diffusion of the pair of substitutional Cu and a vacancy on Ru sites along the Σ7 (321)[-111] symmetric tilt grain boundary in CsCl-type RuAl by DFT-PBEsol (remark: not checked against measurements) -> segregation energy referenced to the identical defect in bulk RuAl (negative values favor segregation) -1.47 eV